Al2LaPt3 in P6/mmm, under +2.25% shear between [0001] and [11-20] by r2SCAN -> density of states within about 0.2 eV of the Fermi energy 0.304 states/eV per atom, strain energy per atom 2.033 meV per atom, σ_shear 1.598 GPa
Co2PdPt5 in I4/mmm by HSE06 -> density of states within about 0.2 eV of the Fermi energy 0.481 states/eV per atom, spin polarization near EF -14.35 %, maximum spin magnetic moment on a single atom 2.512 μ_B